First-principles data

a free-standing (110) film of 6 cation layers cut from rutile (P42/mnm) TiO2 (bare) was studied in PBEsol on r2SCAN+rVV10 geometries (remark: not checked against measurements; these methods wrongly put other TiO2 phases below rutile), where its energy relative to the bulk rutile (P42/mnm) phase equals 110.0 meV per cation.